Simulation summary

* sulvanite-type copper tantalum sulfide: PET-OMAD-S (machine-learned potential) Hill shear modulus 24.51 GPa, Young's modulus (Voigt–Reuss–Hill average) 61.52 GPa, c11 93.21 GPa, c12 16.13 GPa, c44 17.96 GPa, Hill-averaged Poisson ratio 0.255
* NbWSSe3 in P3m1: rev-vdW-DF2 lattice parameter a 3.336 Å, unit-cell edge length c 12.78 Å, D_calc 7.356 g/cm^3, average nearest-neighbor distance ⟨d_NN⟩ 2.534 Å
* GaBNP in P-6m2, no. 187, (0001)-plane biaxial strain: +1%: PBE+D3(BJ) wavenumber of the lowest-lying optical phonon at the Brillouin zone centre (negative if imaginary) 22.60 cm-1
* cesium manganese iodide (CsMnI3) in P63/mmc, no. 194: r2SCAN meta-GGA calculated minimum direct band gap 2.833 eV